Calculated properties

tantalum disilicide (TaSi₂) (space group P6₂22, #180), H bound to the Si vacancy, H coordination: 2 Ta + 2 Si | DFT (r2SCAN) (remark: not checked against measurements) | binding energy E_b between the vacancy and the H interstitial (zero-point vibrations omitted, positive if binding is favourable) 0.97 eV | E_bind(H_i–vacancy) incl. ZPE (attraction positive) 1.00 eV